Simulation summary

Mn2CaP2 (space group P-3m1) by r²SCAN -> energy offset ΔE to the next same-spin valence band 0.03 eV